Simulation summary

At the DFT-r2SCAN level, a S_Ni substitutional defect at the Σ9 (221)[1-10] symmetric tilt GB in NiAl (CsCl type) (solute replacing Ni at 2.1 Å from the GB plane, coverage of 1 atom per 0.74 nm²) (remark: not checked against measurements) shows a solute binding energy relative to a substitutional site in bulk NiAl, negative if bound of -1.26 eV. According to RPBE, the S-for-Al substitution at the coincidence-type interphase boundary between (110)-oriented NiAl and (0001)-oriented Ru (one solute per 0.93 nm² of interface, lattice-matched at 8:15 surface cells with a 30° twist, mismatch strain of -0.2% and -2.2% taken up by Ru) (remark: not checked against measurements; an idealized interface, with no sites tried inside the Ru) has a min E$_{seg}$ vs. substitutional solute in bulk NiAl (E$_{seg}$ < 0: segregation favored) of -0.73 eV. At the DFT-PBEsol level, Ni on the Al site at the coincidence interface between NiAl(110) and O-terminated α-quartz SiO$_2$(0001) (one antisite in an interface area of 1.74 nm², surface-cell ratio 15:8, relative rotation 30°, mismatch accommodated in SiO$_2$ (2.9%, 0.8%)) (remark: not checked against measurements; an idealized interface, with no sites tried inside the SiO2; the partner has distorted) shows a min E$_{seg}$ vs. substitutional solute in bulk NiAl (E$_{seg}$ < 0: segregation favored) of -0.31 eV.